BaPt5 (space group P6/mmm), (30-31) surface by r2SCAN meta-GGA => surface energy 1.45 J/m²
HoRhGe2 (space group Immm), (100) surface by r2SCAN meta-GGA => surface energy 1.51 J/m²
Y2O3 (space group R-3c), (11-20) surface by r2SCAN meta-GGA => surface energy 1.51 J/m²; vs measured: Y2O3 (cubic, Ia-3): mean surface energy = 1.66 J/m² (surface enthalpy)
beryllium chloride(131) surface (space group Cmce) by r2SCAN+rVV10 (remark: perhaps lowered by a distortion) => surface energy 0.21 J/m²
Fe12Y11C18(001) surface (space group I4/mmm) by r2SCAN meta-GGA => surface energy 1.24 J/m²
BeSi3B21As3(12-1) surface (space group P1) by r2SCAN+rVV10 (remark: may be polar) => surface energy 2.75 J/m²
LiCs2As7(10-17) surface (space group R3m) by r2SCAN+rVV10 (remark: perhaps lowered by a distortion) => surface energy 0.22 J/m²
ordered Cd0.5Zn0.5I2(211) surface (space group P-43n) by r2SCAN meta-GGA (remark: perhaps lowered by a distortion) => surface energy 0.13 J/m²
YB2C2(114) surface (space group I4/mcm) by r2SCAN meta-GGA => surface energy 1.83 J/m²
CdGa6As4Se4 (space group F-43m), (100) surface by r2SCAN+rVV10 (remark: may be polar) => surface energy 0.81 J/m²
SnMnN2(001) surface (space group Pna2_1) by r2SCAN meta-GGA => surface energy 1.18 J/m²
Sr14Ge11N6(010) surface (space group Pmmn) by r2SCAN+rVV10 => surface energy 0.96 J/m²
Cu2LiSi3P3S3(10-10) surface (space group P3_1) by r2SCAN+rVV10 => surface energy 0.84 J/m²
Ga8PdSc2(113) surface (space group P4/mmm) by r2SCAN meta-GGA => surface energy 0.88 J/m²
scandium digermanide(151) surface (space group Cmcm) by r2SCAN meta-GGA => surface energy 1.13 J/m²
Hg3Be4Te7 (space group C2), (421) surface by r2SCAN meta-GGA => surface energy 0.27 J/m²